Simulation summary

Formula; Symmetry; System; Functional; Remark; Result
In2CuAuSe4; I-4, No. 82; -; r²SCAN+D3(BJ); -; cell volume per atom 25.6 Å3/atom
AuCu4; I4/m; -; PBEsol; -; "elastic constant C33 201.6 GPa; elastic constant C44 75.83 GPa; Poisson's ratio from the Hill-averaged bulk and shear moduli 0.370; polycrystalline longitudinal sound velocity 4.431 km/s; isotropic aggregate VS 2.014 km/s; Debye temperature derived from elastic moduli 291.0 K"
Ni2CuPt3Nb6; C2/m, No. 12; at a pressure of 5 GPa; HSE06; -; cell volume per atom 14.8 Å3/atom
Cd3Hg2S4Se; R3m, No. 160; +1% isotropic strain within the (0001) plane; r2SCAN; -; cell volume per atom 26.6 Å3/atom
Al5In; Pmmm, No. 47; -; PET-OMat-S (machine-learned potential); "doubtful: it relaxed to a cell whose proportions differ from the given one's by over 8%; without LO-TO splitting"; highest phonon wavenumber at q = 0 (without LO–TO splitting) 305 cm-1
BaAl2Sn2; I4/mmm; -; TM; -; enthalpy of formation -0.33 eV/atom
Zn4Cd3Se7; R3m, No. 160; -; r²SCAN+rVV10; -; harmonic mean of the directional hole effective masses 0.348 m0
InSc3Sr2O8; Cm, No. 8; +2.25% (100) biaxial strain, out-of-plane dimension fixed; HSE06; without LO-TO splitting; highest phonon wavenumber at q = 0 (without LO–TO splitting) 621 cm-1
scheelite-type CaSeO4; -; -; LDA; -; cell volume per atom 11.7 Å3/atom
AuPdTi; I4mm, No. 107; -; HSEsol; -; "elastic constant C13 148.4 GPa; elastic constant C33 315.4 GPa; elastic constant C44 83.41 GPa; Poisson's ratio from the Hill-averaged bulk and shear moduli 0.355"
IrBi2; Fm-3m, No. 225; -; WC+SOC; -; "density of states N(E) averaged over approximately EF ± 0.2 eV 0.639 states/eV per atom; Fermi velocity averaged over the Fermi surface 6.022 10⁵ m/s"
CdCN2; R-3m, No. 166; +1.5% isotropic strain within the (11-20) plane; HSE06; -; computed band gap 3.46 eV